DFT results

Q: What does PET-OMat-S (machine-learned potential) give for Mn4Rh4CoIr3Si4 (space group P-43m)?
A: The bulk modulus is 210 GPa.

Task: estimate the PET-OMAD-S (machine-learned potential) result for Hf2Te3Se5 (space group Pm).
Answer: bulk modulus 34 GPa

Q: What does PET-OMat-S (machine-learned potential) give for Al7Rh2Cu2 (space group #12)?
A: The bulk modulus is 118 GPa.

Q: What does PET-OMat-S (machine-learned potential) give for Al4V2Y (space group #139)?
A: The bulk modulus is 103 GPa.

Q: What does PET-OMat-S (machine-learned potential) give for Hf2N2Se (space group #194)?
A: The bulk modulus is 163 GPa.

Task: estimate the PBEsol result for Ni4ZrHf2Ge2Si2 (space group #44).
Answer: bulk modulus 180 GPa

Task: estimate the PBEsol result for Ba2CaF6 (space group Immm).
Answer: bulk modulus 67 GPa

Q: What does PBEsol give for ZnAg4Sr (space group #187)?
A: The bulk modulus is 75 GPa.

Q: What does PET-MAD-S 1.6 (machine-learned potential) give for Al2Ga3N3P2 (space group #160)?
A: The bulk modulus is 126 GPa.

Q: What does PET-OMat-S (machine-learned potential) give for Y8InSe4 (space group I4/m)?
A: The bulk modulus is 57 GPa.

Q: What does PBEsol give for SnPtRhSc (space group #119)?
A: The bulk modulus is 172 GPa.

Q: What does r2SCAN give for InZn3Pt4Mg4 (space group #215)?
A: The bulk modulus is 93 GPa.

Q: What does PET-OMat-S (machine-learned potential) give for ordered In0.5Al0.5Se (space group #2)?
A: The bulk modulus is 11 GPa.

Task: estimate the PBEsol result for Zn3Ga2RuSc3 (space group #189).
Answer: bulk modulus 99 GPa

Q: What does MACE-MPA-0 (machine-learned potential) give for La10Ag8ZnCu (space group I4/mmm)?
A: The bulk modulus is 47 GPa.

Task: estimate the rVV10 result for PtTeSe2S2 (space group #1).
Answer: bulk modulus 35 GPa